Simulation summary

According to r2SCAN+rVV10, aluminum monosulfide (P-3m1) has a hole mass in the heaviest direction of 5.62 mₑ, a holes' distance to the next band at their edge of 1.86 eV, an electrons' least distance to the next band, among the states near their edge of 1.34 eV and a holes' least distance to the next band, among the states near their edge of 1.76 eV.
According to r2SCAN+rVV10, NaLiAl2Te4 (I-4) has a formation energy of -0.80 eV per atom.
At the r2SCAN meta-GGA level, ordered Zr0.5Ti0.5 (P-6m2) shows a density of 5.63 g/cm³, an energy above competing phases of 48 meV/atom, a cohesive energy of 5.14 eV/atom and a states at Fermi level of 0.89 per eV per atom.
According to HSE06 hybrid DFT, lithium metathiogermanate (Cmc2_1) has a theoretical least direct gap of 2.29 eV.
At the r2SCAN meta-GGA level, Ga3O3(PO4) (R3m) shows an electronic permittivity of 3.21, a lowest optical vibration at Γ of 70 cm⁻¹ and a highest vibration at Γ, with the longitudinal shift of 1207 cm⁻¹.
According to r2SCAN meta-GGA, indium oxyhydroxide (Pmn2_1) has a density of 6.13 g/cm³. Measurements on InO(OH) (Pmn21) find a density of 6.25 g/cm³ (X-ray density).
According to HSE06 hybrid DFT, KSm(CO3)2 (R-3) (remark: 4f levels left out) has a theoretical band gap of 6.26 eV.
At the r2SCAN+rVV10 level, Ba4H4ICl3 (P4mm) shows a largest coupling of a longitudinal thickness vibration of 4.0 %, a largest longitudinal piezoelectric strain coefficient of 13.9 pC/N, a largest longitudinal piezoelectric stress coefficient of 0.34 C/m², a largest transverse coefficient e31,f of a clamped film of 0.18 C/m², a largest longitudinal piezoelectric voltage coefficient of 160.2 mV m/N and a largest harvesting figure e31,f²/ε of 0.4 GPa.
According to PBEsol, quasi-harmonic to first order, HfTi2N (Cmmm) has a mean linear thermal expansion from 300 to 1000 K by PBEsol of 6.7 10⁻⁶/K, a mean linear thermal expansion at 300 K by PBEsol of 5.9 10⁻⁶/K and a mean Grüneisen parameter at 300 K by PBEsol of 1.14.
According to HSE06 hybrid DFT, B1 barium selenide has a theoretical least direct gap of 3.04 eV. Experiment gives it a smallest direct gap of 3.66 eV (NaCl type, single crystal, 2 K, direct gap at X point).
According to r2SCAN+rVV10, scandium oxychloride (Cmcm) has a density of 2.74 g/cm³, an energy above competing phases of 27 meV/atom and a cohesive energy of 6.11 eV/atom.
According to rev-vdW-DF2, HfNI (Pmmn) has a density of 7.40 g/cm³ and an energy above competing phases of -107 meV/atom.
According to PBE, from the optical spectrum, BaPtAu2 (Cmcm) (wavelength: 633, thickness: 10) has a plasma energy of the free electrons of 3.42 eV.
At the r2SCAN meta-GGA level, ZrCu3Si2 (P4/nmm) shows a density of 6.62 g/cm³, an energy above competing phases of 95 meV/atom, a cohesive energy of 4.79 eV/atom and a states at Fermi level of 0.31 per eV per atom.
At the r2SCAN, from the Fermi surface level, Dy2NiAs2 (P63/mmc) shows a mean plasma frequency of 2.06 eV.
At the r2SCAN+rVV10 level, ditellurium chloride (Pnma) shows a theoretical least direct gap of 0.47 eV.
According to r2SCAN meta-GGA, potassium hydrogen carbonate (P1) (remark: without LO-TO splitting) has a highest zone-center phonon frequency of 3308 cm⁻¹.
According to HSE06 hybrid DFT, ordered AuBr0.5Cl0.5 (Cmm2) has a theoretical band gap of 2.48 eV.
At the r2SCAN meta-GGA level, GeSb2O5 (Cmc21) shows a density of 5.73 g/cm³, an energy above competing phases of 56 meV/atom and a cohesive energy of 4.40 eV/atom.
According to a learned potential, harmonic, on a structure that the potential relaxed and DFT didn't, Bi3GaSe6 (P-3m1) has a lowest optical phonon at Γ (negative if imaginary) by a learned potential of -108 cm⁻¹, a highest phonon at Γ without the LO shift by a learned potential of 192 cm⁻¹, a lowest phonon among the waves that double the cell (negative if imaginary) by a learned potential of -109 cm⁻¹, a most imaginary phonon (negative, or 0 if there is none) by a learned potential of -109 cm⁻¹ and a top of the phonon spectrum by a learned potential of 210 cm⁻¹.
According to r2SCAN, of the electrons alone, at long wavelengths, ordered Sn0.5Ge0.5Te (R3m) has a birefringence of 0.461 and a refractive index of 6.330.
According to GGA-PBEsol, ScCoAl4Si (P4/mmm) has a resistivity at 300 K of a square wire 8 nm wide of 21.0 μΩ cm.
At the r2SCAN meta-GGA level, B1 vanadium monocarbide shows a density of 5.87 g/cm³, an energy above competing phases of 72 meV/atom, a cohesive energy of 6.68 eV/atom and a states at Fermi level of 0.54 per eV per atom. When VC (Fm-3m) is measured, the density is 5.77 g/cm³ (face-centred cubic) and the cohesive energy is 6.9 eV per atom (cubic, atomization energy from thermochemical data at 298 K).
According to r2SCAN meta-GGA, LiPtAl2 (Fm-3m) has a least plasma energy over polarisations of 7.14 eV, a share of sunlight that a flat surface absorbs of 30 %, a plasmonic quality −ε1/ε2 at 633 nm of 3.57, a reflectance at 633 nm of 82 %, a transmittance of daylight through a film 10 nm thick of 85 % and a contrast of the reflectance between polarisations at 633 nm of 0 points.
According to r2SCAN+rVV10, Sr2Ni5Si3 (P2_1/m) has a density of 5.43 g/cm³, an energy above competing phases of 62 meV/atom, a cohesive energy of 4.78 eV/atom and a states at Fermi level of 0.46 per eV per atom.
At the HSE06 hybrid DFT level, potassium tetrafluorochlorate (I4/mcm) shows a theoretical least direct gap of 5.81 eV and a density of 2.40 g/cm³.
At the r2SCAN meta-GGA level, Mg3Co2O6 (C2/m) shows a density of 4.74 g/cm³, an energy above competing phases of 138 meV/atom and a cohesive energy of 4.99 eV/atom.
According to r2SCAN meta-GGA, TlHg2RhF6 (P-1) has a formation energy of -1.63 eV per atom.
At the r2SCAN meta-GGA level, Nd2ReOs3B4 (C2) shows a density of 11.92 g/cm³, an energy above competing phases of 52 meV/atom and a states at Fermi level of 0.64 per eV per atom.
At the r2SCAN meta-GGA level, Rb2BaNb2O7 (C2/m) shows a theoretical band gap of 2.18 eV.
At the r2SCAN meta-GGA level, ZrSnS2 (P6_3/mmc) shows a volume of 24.0 Å³ per atom.
At the r2SCAN meta-GGA level, Mg3Pd2Hg (P4/mmm) shows a formation energy of -0.56 eV per atom.